r2SCAN+rVV10 run on model SiOCH: methylated a-SiO2, 2.8 Si-CH3 nm⁻², 1.4 OH nm⁻², reaction O-[C3H9Si]* + Hf(NMe2)4 → O-Hf(NMe2)3* + [C3H9Si]NMe2 (Hf(NMe2)4 = tetrakis(dimethylamido)hafnium) at a full inhibitor layer of (dimethylamino)trimethylsilane (bound by SiMe3(NMe2) + H* → SiC3H9* + C2H7N; 0.7 per nm²), 1.45 nm² cell (remark: an unconfirmed saddle; one patch of a glass that a learned potential made; the slab may have a lower form) finished: reacting Si–N bond distance at the saddle point = 2.39 angstrom, reacting Hf–O bond distance at the saddle point = 2.71 angstrom, reacting Si–O bond distance at the saddle point = 1.75 angstrom, reacting Hf–N bond distance at the saddle point = 2.14 angstrom
r2SCAN+rVV10 run on a-HfO2 slab with 6.7 surface OH per nm², reaction O-[C5H13O2Si]* + Hf(NEtMe)4 → O-Hf(NEtMe)3* + [C5H13O2Si]NEtMe* (Hf(NEtMe)4 = tetrakis(ethylmethylamido)hafnium) at a full inhibitor layer of trimethoxy(propyl)silane (bound by Si(nPr)(OMe)3 + H* → SiC5H13O2* + CH4O; 2.5 per nm²), less one molecule per cell,, 1.19 nm² cell (remark: an unconfirmed saddle; one patch of a glass that a learned potential made) finished: reacting Si–N bond distance at the saddle point = 1.77 angstrom, reacting Hf–O bond distance at the saddle point = 2.00 angstrom, reacting Si–O bond distance at the saddle point = 2.35 angstrom, reacting Hf–N bond distance at the saddle point = 2.97 angstrom
r2SCAN+rVV10 run on amorphous TiO2 with 4.1 OH per nm², reaction O-[C5H13O2Si]* + Hf(NMe2)4 → O-Hf(NMe2)3* + [C5H13O2Si]NMe2* (Hf(NMe2)4 = tetrakis(dimethylamido)hafnium) at a full inhibitor layer of trimethoxy(propyl)silane (bound by Si(nPr)(OMe)3 + H* → SiC5H13O2* + CH4O; 2.0 per nm²), less one molecule per cell,, 1.46 nm² cell (remark: an unconfirmed saddle; one patch of a glass that a learned potential made) finished: reacting Si–N bond distance at the saddle point = 1.83 angstrom, reacting Hf–O bond distance at the saddle point = 2.24 angstrom, reacting Si–O bond distance at the saddle point = 2.35 angstrom, reacting Hf–N bond distance at the saddle point = 2.37 angstrom
r2SCAN+rVV10 run on a-Al2O3 slab with 7.2 surface OH per nm², reaction O-[C3H9Si]* + Mo(NtBu)2(NMe2)2 → O-Mo(NtBu)2(NMe2)* + [C3H9Si]NMe2 (Mo(NtBu)2(NMe2)2 = bis(tert-butylimido)bis(dimethylamido)molybdenum) at a full inhibitor layer of (dimethylamino)trimethylsilane (bound by SiMe3(NMe2) + H* → SiC3H9* + C2H7N; 2.7 per nm²), less one molecule per cell,, 1.11 nm² cell (remark: one patch of a glass that a learned potential made; the slab has a lower form) finished: reacting Si–N bond distance at the saddle point = 1.89 angstrom, reacting Mo–O bond distance at the saddle point = 2.12 angstrom, reacting Si–O bond distance at the saddle point = 2.24 angstrom, reacting Mo–N bond distance at the saddle point = 2.22 angstrom